First-principles data

- ZnSn2O3 (P2_1/m, monoclinic), ultrathin sheet, 2 layers: r²SCAN+D3(BJ) cleaving energy 0.37 J/m²
- ZrSSe (P3m1, trigonal), ultrathin sheet, 2 layers: DFT (LDA) cleaving energy 0.26 J/m²